r2SCAN run on HfFeCoB2 (I-4m2) finished: 11 component of the elastic stiffness tensor in Voigt notation = 366 GPa, 12 component of the elastic stiffness tensor in Voigt notation = 203 GPa, 13 component of the elastic stiffness tensor in Voigt notation = 106 GPa, 33 component of the elastic stiffness tensor in Voigt notation = 397 GPa, 44 component of the elastic stiffness tensor in Voigt notation = 170 GPa, 66 component of the elastic stiffness tensor in Voigt notation = 184 GPa
r2SCAN+U run on CoFeAlO4 (P41) finished: effective density of states at the valence band edge at 300 K = 3.1e+19 cm^-3, energy offset ΔE to the next same-spin valence band = 0.10 eV, magnitude of the VBM offset between spin channels = 0.25 eV